tetragonal potassium niobium chloride (KNbCl<sub>6</sub>) (I-4m2)
functional: MS2
remark: doubtful
directionally averaged hole effective mass (harmonic mean): 1.723 m_e